Computed values

| formula | case | theory | remark | result |
|---|---|---|---|---|
| amorphous Hf2Si2O5N2 | reaction Hf-N + H2 → Hf-H + H-N of one molecule with one Hf-N bond, at the bond with the lowest transition state found | PBE0-D3(BJ) on r2SCAN+rVV10 geometries | barely checked against measurements; a learned potential made the glass; probably about 0.2 eV too low, to judge by coupled cluster on molecules; the search is unsure in glasses with a metal; not counting bonds whose product is barely a minimum; the attacked bond doesn't fully break | activation energy relative to the molecule's lowest-energy state next to the bond 0.42 eV |
| HCN(ads) → CH(ads) + N(ads) on tetragonal WSi2(112) (Si termination, Si precoverage 14.5 nm⁻²) | A = 1.24 nm² | harmonic transition-state theory on optB88-vdW//rev-vdW-DF2 | the same calculation in rev-vdW-DF2 missed its lab check on clean surfaces' barriers; an adsorbed state may be short-lived; the surface itself rearranges; the search may have missed a lower arrangement of the layer | log10 of the forward rate constant in s⁻¹ at 200 °C 12.1; log10 of the forward rate constant in s⁻¹ at 300 °C 12.2; log10 of the forward rate constant in s⁻¹ at 400 °C 12.3 |
| antipolar orthorhombic (Pbca) HfO2 doped with 6.25 cat.% La, charge-compensated by oxygen vacancies on 1.56% of the O sites | epitaxially strained to the (001) plane of the polar phase at 0% biaxial strain, in its own lowest-energy orientation, single Hf30La2O63 SQS | DFT (PBEsol) | not checked against measurements | smallest pseudocubic lattice constant 5.044 Å; intermediate pseudocubic lattice constant 5.078 Å; longest pseudocubic lattice parameter 5.259 Å |
| amorphous InGaZnO_x (In/Ga/Zn molar ratio 3/2/1) | O atom (of a hydroxyl; neighbours Ga at 2.04 Å (which has 5 O), In at 2.19 Å (6 O), In at 2.27 Å (4 O); H at 0.983 Å; 0.98 Å from the defect) at interstitial H (charge -1; as a hydroxyl; nearest metals Ga at 2.5 Å, Ga at 2.6 Å, Ga at 2.6 Å, In at 2.8 Å and In at 2.8 Å) | HSE06 ΔSCF on r2SCAN geometries | a learned potential made the glass; it may ionize in a larger cell; metals trap two of the electrons, and in HSE06 such forms are almost never as stable as charge +1; includes a lasting rearrangement of the glass; without the cell's charged background, about 0.2 eV higher per unit of positive charge | O 1s core-level binding energy shift relative to the O average in the defect-free film 1.73 eV |